Computed values

A Zn atom (bonded to 5 O; 3.05 Å from the defect) at an O vacancy (charge +2; the missing O was bonded to 1 In and 2 Ga; nearest metals In at 2.2 Å, Ga at 2.4 Å, Ga at 2.8 Å, Ga at 2.9 Å and Zn at 3.0 Å) in amorphous In-Ga-Zn oxide (In:Ga:Zn = 1:3:2) was studied in HSE06 on r2SCAN geometries (remark: such values missed their lab check; a learned potential made the glass), where its ⁶⁷Zn NQCC (C_Q) equals -18.4 MHz.

Within rev-vdW-DF2, Al(CH$_3$) overlayer on RuAl(110) with both Al and Ru exposed (slab cell with a surface area of 1.01 nm²) (remark: not checked against measurements; a forced packing, past saturation) is found to have a mean formation energy per adsorbate at 10.9 per nm², against Al(s), CH$_4$(g) and H$_2$(g) of -0.51 eV and a mean formation energy per adsorbate at 11.8 per nm², against Al(s), CH$_4$(g) and H$_2$(g) of -0.21 eV.

Pd on Al's site in CuAu-ordered GaAlAs2 (P-4m2) (an ordered alloy) was studied in DD-RSH-CAM, where its no-phonon line energy for electron trapping by the defect in charge state 0 equals 1.18 eV, its relaxation energy for electron capture in charge state 0 equals 0.23 eV, its mean phonon energy E$_{ph}$ for capture of an electron by the 0 charge state equals 24 meV, its lower bound on the Huang–Rhys factor S for electron capture in charge state 0 equals 9.5, its classical nonradiative multiphonon (NMP) barrier for electron capture in charge state 0 equals 1.01 eV and its vertical emission energy for radiative electron capture by the 0 state equals 0.95 eV.

Within rev-vdW-DF2, NH3 adsorbed on Ru(0001) precovered with 3.9 C2H5 per nm² (1.02 nm² cell) (remark: this method missed its lab check on clean surfaces) is found to have an adsorption energy E$_{ads}$ (negative = bound) of -0.72 eV and an adsorption energy penalty vs. the clean surface (positive = weaker binding) of 0.47 eV.

Within LDA, a bilayer of H-MoSeTe (Se-Mo-Te from the bottom) in AbA BaB stacking (atomic planes listed from the bottom, A/B/C for anions and a/b/c for cations) (remark: not checked against measurements) is found to have a valence band edge E$_v$ relative to the vacuum above the top surface of -4.469 eV and an energy of the conduction band bottom with the top-side vacuum level set to zero of -3.692 eV.

An O atom (bonded to 1 In, 1 Ga and 2 Zn; 3.09 Å from the defect) at interstitial H (charge -1; as a hydroxyl; nearest metals Zn at 2.5 Å, Zn at 2.6 Å, In at 2.8 Å, Ga at 3.0 Å and In at 3.2 Å) in a-In–Ga–Zn–O with cation ratio In:Ga:Zn = 2:1:3 was studied in LAK on r2SCAN geometries (remark: such values missed their lab check; a learned potential made the glass; it may ionize in a larger cell; metals trap two of the electrons, and in HSE06 such forms are almost never as stable as charge +1; includes a lasting rearrangement of the glass; the sign means little, as η is near 1), where its ¹⁷O quadrupole coupling C_Q (eQV_zz/h) equals -1.99 MHz.

Hf incorporated on the Al sublattice in Al$_3$InP$_4$ (P$\bar{4}$3m, No. 215) (ordered alloy) was studied in HSE06, where its distance between Hf and its nearest neighbor P in the +1 charge state equals 2.51 Å, its off-centre displacement of the Hf atom at charge +1 equals 0.01 Å, its distance between Hf and its nearest neighbor P in the 0 charge state equals 2.53 Å and its off-centre displacement of the Hf atom at charge 0 equals 0.01 Å.

An In atom (bonded to 4 O and 1 H; to 5 O without the defect; 2.03 Å from the defect) at an O vacancy holding one H (charge +1; as H on metal; the missing O was bonded to 3 In and 1 Zn; nearest metals In at 2.1 Å, Zn at 2.4 Å, In at 2.6 Å, In at 2.7 Å and In at 3.0 Å) in amorphous indium-zinc oxide (2:1 In:Zn) was studied in r2SCAN (remark: not checked against measurements; a learned potential made the glass; includes a lasting rearrangement of the glass; without the cell's charged background, about 0.2 eV higher per unit of positive charge; with the core hole its sign may differ), where its initial-state In 1s core-level binding energy shift relative to the In average in the defect-free film equals 0.12 eV and its initial-state chemical shift of the In 1s XPS binding energy from the same atom's defect-free value equals 0.42 eV.

the aqueous cleavage of the Si-Sb bond of SiF3-SbH2 (a cluster model of antimony-doped silicon) by F⁻ (1 M etchant, 3 more waters treated explicitly, associative channel) was studied in ωB97M-V/SMD//B3LYP-D4 (remark: this method missed its lab check), where its E$_{elec}$(RC) rel. to isolated reactants equals -23.9 kJ/mol, its electronic energy change from the separated reactants to the first intermediate (adduct) equals -87.7 kJ/mol, its relative electronic energy of TS2 (Si–O bond forming, separated reactants = 0) equals -70.0 kJ/mol, its electronic energy change on forming the second intermediate (an adduct) from the isolated reactants equals -86.6 kJ/mol, its ΔE$_{el}$ of the Si–Sb bond-breaking transition state TS3 vs. separated reactants equals -64.6 kJ/mol and its ΔE$_{el}$ of INT3 relative to the separated reactants, bond broken and new group on the center equals -73.2 kJ/mol.

The C–vacancy complex (C$_\text{Ge}$–V$_\text{Ge}$) in Ge (C_3v configuration in the -2 charge state, lattice constants fixed at measured values) was studied in r2SCAN, where its mean C–Ge distance over 3 neighbors of the defect C atom in a 64-site cell with one k-point equals 1.993 Å and its total spin magnetic moment equals 2 Bohr magnetons.

Within ωB97X-D3(BJ), gaseous YCp2(SH)⁻ (doublet, anion of: bis(cyclopentadienyl)(sulfanyl)yttrium) is found to have a Hirshfeld charge of the yttrium atom of 0.24 e, a least positive Hirshfeld charge on one cyclopentadienyl ligand of -0.43 e, a most positive Hirshfeld charge on one cyclopentadienyl ligand of -0.41 e, a q$_{Hirshfeld}$(SH) of -0.40 e, a Hirshfeld spin population on the Y atom of 0.69 and a lowest Hirshfeld spin population on one cyclopentadienyl ligand of 0.14.

bond cleavage in N$_2$H$_4$* yielding NH$_2$NH* and H* on the (111) facet of Ir after preadsorption of 1.9 C5H4Et per nm² (slab cell with a surface area of 1.61 nm²) was studied in harmonic transition-state theory on optB88-vdW//rev-vdW-DF2 (remark: the same calculation in rev-vdW-DF2 missed its lab check on clean surfaces' barriers), where its log10 k$_f$(200 °C) in s⁻¹ equals 4.7, its log10 k$_f$(300 °C) in s⁻¹ equals 5.9, its log10 k$_f$(400 °C) in s⁻¹ equals 6.8 and its log10 of the reverse rate constant in s⁻¹ at 300 °C, per site at unit coverages equals 6.2.

the reaction Si2H6* → SiH3SiH2* + H* on Si-terminated IrSi(011) (axes b < a < c) precovered with 2.5 CH2CHCH2 per nm² (slab cell with a surface area of 1.57 nm²) was studied in RPBE//rev-vdW-DF2 (remark: it may split as it lands; the saddle has no imaginary mode on a rigid slab; the saddle is mainly another motion than the bond's breaking; the reactant is unbound in this method, so this means little), where its intrinsic activation energy of the surface step, from the adsorbed reactant equals 0.48 eV.

Ta on Zr's site in monoclinic ZrO2 (P21/c) (charge 0, spin 1/2, about C1 symmetry, nucleus: O with 1 Ta at 2.12 Å and 3 Zr at 2.16 to 2.27 Å, 2.12 Å from the atom with the most spin) was studied in r2SCAN on HSE06 geometries (remark: the sign means little, as η is near 1), where its quadrupolar coupling constant χ of oxygen-17 equals 1.06 MHz.

Within r2SCAN + T-matrix, Pt on In's site in zinc-blende InP (F-43m) (charge -1) (remark: not checked against measurements; the defect's scattering is probably a little low; a charged defect's resonance can depend on the cell's size; rough, as its electronic state depends on the k-points) is found to have a lowest phonon resonance frequency (sharp or broad resonance) in the scattering phase shifts of 1.4 THz.

Within PBEsol on HSE06 geometries, the Ca–Ge complex (Ca$_\text{Al}$–Ge$_\text{Al}$) in α-Al$_2$O$_3$ (R$\bar{3}$c, No. 167) (charge +2, spin 1, about C1 symmetry, nucleus: Ge with 6 O at 1.87 to 1.93 Å, part of the defect, 5.3 Å from the atom with the most spin) is found to have a ⁷³Ge quadrupolar coupling constant of -3.50 MHz and a spin-up minus spin-down electron count in the atom's Voronoi cell of 0.000 electrons.

Within r2SCAN, the Al–Cu complex (Al$_\text{Hf}$–Cu$_\text{i}$) in baddeleyite-type HfO$_2$ (ground-state structure at each charge state q) (remark: not checked against measurements) is found to have a transition level ε(+2/+1) measured from the VBM of 0.60 eV, a pressure coefficient of ε(+2/+1) − E$_V$ of -3 meV/GPa and a pressure dependence of the (+2/+1) level depth below E$_C$, d(E$_C$ − E$_T$)/dP of 8 meV/GPa.

Within PBEsol + transition-state theory with r2SCAN vibrations, the Si surface vacancy on C11b MoSi$_2$(110) with Mo/Si termination (ideal bulk-truncated surface) (remark: the same calculation in r2SCAN missed its lab check on pure metals' adatoms; this ideal face wouldn't be stable in equilibrium; may not be converged with the cell's size) is found to have a common logarithm of the surface mass-transport product δD (cm³/s) across [$\bar{1}$10] in stoichiometric material at 100 °C of -36.9, a common logarithm of the surface mass-transport product δD (cm³/s) across [$\bar{1}$10] in stoichiometric material at 300 °C of -27.7 and a common logarithm of the surface mass-transport product δD (cm³/s) across [$\bar{1}$10] in stoichiometric material at 400 °C of -25.1.

Within r2SCAN, the C–Sc complex (C$_\text{O}$–Sc$_\text{Hf}$) in ZrHfO$_4$ (Pc, No. 7) (ordered phase of the alloy, minimum-energy defect configuration at each q) (remark: not checked against measurements) is found to have a relaxation volume in charge state -1 with the Fermi level at the valence band maximum of 7.2 Å3, a relaxation volume of the defect with charge -1, electron chemical potential at the CBM of 5.1 Å3, a strain derivative of the defect formation energy, dE_f/dε, for biaxial tension in the (001) plane, q = -1, E$_F$ at the VBM of -70 meV/% and a slope of defect formation energy vs. tensile strain, uniaxial stress along [100], charge -1, Fermi level at the valence band edge of 83 meV/%.

Within r2SCAN, an isolated [100] wire in vacuum, 1.57 nm in diameter, of TiSi$_2$ (Fddd, No. 70) (a shortest and c longest, Ti$_{22}$Si$_{44}$ per period, 66 atoms in total) (remark: partly reconstructed from the ideal cut) is found to have a g(E$_F$), electronic density of states per atom at the Fermi level of 0.424 states/(eV atom).

one B atom on free-standing monolayer h-BN with a six-atom hole (one ring) (where it lands) was studied in rev-vdW-DF2 on r2SCAN+rVV10 geometries, where its total magnetic moment equals 1 Bohr magnetons.

A surface W atom (bonded to 2 O and 10 W, and to C of the adsorbate; 1.1 Å below the adsorbate-free surface's top heavy atom) beside the adsorbed product of the step InMe3 → InMe2* + Me* on W(110)-(2×1) with 0.5 ML of O in threefold hollow sites (surface concentration Γ = 0.88 nm⁻²) was studied in RPBE ΔSCF on r2SCAN+rVV10 geometries (remark: its lab check passed, but had no case like this; the product may have lower forms), where its W 4f7/2 binding energy (referenced to the Fermi level, calibrated to one measured line) equals 31.84 eV and its W 4f7/2 core-level shift with respect to the substrate line equals 0.45 eV.

Within PBEsol on HSE06 geometries, vanadium incorporated on the Si sublattice in 4H-SiC (4H polytype, charge -1, spin 1, on the quasi-cubic site of Si, about C3v symmetry, nucleus: Si with 4 C at 1.88 to 1.90 Å, 4.39 Å from the atom with the most spin, mean of 3 alike) is found to have a spin-up minus spin-down electron count in the atom's Voronoi cell of 0.001 electrons.

Within LC-ωPBE-D3(BJ)/SMD//B3LYP-D4, the aqueous reaction Si(OH)2(NH2)(N(SiH3)2) + H2O2 → Si(OH)2(NH2)(OOH) + SiH3(NHSiH3) (undissociated molecules at 1 mol/L in pure water, no explicit solvent) (remark: checked against only a few measurements) is found to have a free energy of reaction ΔG$_r$ (T = 25 °C) of -11.5 kJ/mol.

Within r2SCAN-D4/SMD//B3LYP-D4, the cleavage of the Ti-N bond by aqueous F⁻ in the TiF$_3$-NH$_2$ cluster model of an oxidized Ti nitride surface (explicit solvation by 3 further H2O, 1 mol dm⁻³ etchant, mechanism in which the metal first coordinates the new ligand) (remark: this method missed its lab check; includes the metal's uptake of water; the metal may hold too few waters) is found to have a Gibbs free energy of the reactant complex relative to the separated reactants at 25 °C of -106.7 kJ/mol.

Within r2SCAN+rVV10, t-phase Hf$_{0.5}$Zr$_{0.5}$O$_2$ (P42/nmc) doped with 6.25% Al (cation-site basis) and 3.12% F (anion-site basis) (zero stress, one Hf$_{15}$Zr$_{15}$Al$_2$O$_{62}$F$_2$ special quasirandom structure (SQS)) is found to have a mean Al charge state from Bader partitioning, positive for electron loss of 2.60 e, a mean Hf charge state from Bader partitioning, positive for electron loss of 2.74 e, a mean Zr charge state from Bader partitioning, positive for electron loss of 2.69 e, a mean O charge state from Bader partitioning, positive for electron loss of -1.37 e and a mean F charge state from Bader partitioning, positive for electron loss of -0.84 e.

Vacancy-mediated Ca diffusion on the Be sublattice in wurtzite BeO (path: the lowest for long-range travel within one plane, charge -2) was studied in PBEsol (remark: a rival form or path lies close; not checked against measurements), where its migration volume (positive if pressure raises the barrier) equals 1.1 Å3, its ∂E$_m$/∂ε$_{biax}$ in the (001) plane, tensile strain positive equals 11 meV/%, its lower limit over orientations of the slope of hopping barrier versus tensile strain, uniaxial loading along [100] equals -33 meV/% and its upper limit over orientations of the slope of hopping barrier versus tensile strain, uniaxial loading along [100] equals 78 meV/%.

A freestanding 0.69 nm (100) film of NbAs (I4$_1$md, No. 109) (slab of 4 atomic layers, ordered Cl adlayer (2.4 atoms/nm²) on the top surface, 300 K, transport along [010]) was studied in PBEsol + non-self-consistent spin-orbit coupling on rescaled r2SCAN geometries (remark: not checked against measurements; a slightly lower magnetic state may exist), where its ballistic Landauer conductance per unit width at μ − E$_F$ = -0.2 eV equals 3.27 G₀/nm, its ballistic Landauer conductance per unit width at μ − E$_F$ = -0.1 eV equals 3.04 G₀/nm, its ballistic Landauer conductance per unit width at μ − E$_F$ = +0.1 eV equals 3.43 G₀/nm and its ballistic Landauer conductance per unit width at μ − E$_F$ = +0.2 eV equals 2.69 G₀/nm.

Within DD-PBE0 on HSE06 geometries, an interstitial Rh atom in β-Si$_3$N$_4$ (charge +2, spin 1/2, about Ci symmetry, nucleus: N with 3 Si at 1.75 to 1.76 Å and 1 Rh at 2.49 Å, 2.49 Å from the atom with the most spin, mean of 2 alike) is found to have a ¹⁴N isotropic hyperfine coupling constant of 16.2 MHz, a ¹⁴N anisotropic hyperfine constant b (A∥ = a + 2b) of 5.38 MHz, a C$_Q$(¹⁴N) of -1.27 MHz and a spin-up minus spin-down electron count in the atom's Voronoi cell of 0.095 electrons.

Within r2SCAN, MgZnO$_2$, Pmc2₁ phase, with 6.25% of Zn replaced by Sb (1.3 × 10^21 cm^-3) (ordered alloy, periodic array of neutral dopants, at the undoped r2SCAN lattice, site symmetry m) (remark: not checked against measurements; another form is close in energy, and other methods may prefer it) is found to have a spin-orbit correction to the Fermi energy measured from the conduction band minimum of the undoped host with rigid bands at the same electron density of 0.000 eV.

Within HSE06 ΔSCF on r2SCAN+rVV10 geometries, a C atom (in a molecule with no bond to the surface; bonded to 3 H and C; one of 4 alike) of intact adsorbed Hf(NEtMe)4 on α-cristobalite SiO$_2$ (101) with a trimethylsiloxy grafting density of 2.4 nm⁻² and a surface OH density of 2.4 nm⁻² (surface concentration Γ = 0.61 nm⁻²) (remark: not checked against measurements; one of several forms of this termination) is found to have a C 1s core-level shift (CLS) relative to the C atom with 3 H and one C as nearest neighbors in the free Hf(NEtMe)4 molecule of -0.79 eV.

Within r2SCAN+rVV10//rev-vdW-DF2, MoCl$_4$ on Si-terminated Mo$_3$Si(110) with 8.9 preadsorbed Si atoms per nm² (slab cell with a surface area of 1.35 nm²) (remark: the same calculation in rev-vdW-DF2 missed its lab check on clean surfaces) is found to have an adsorption energy E$_{ads}$ (negative = bound) of -2.27 eV.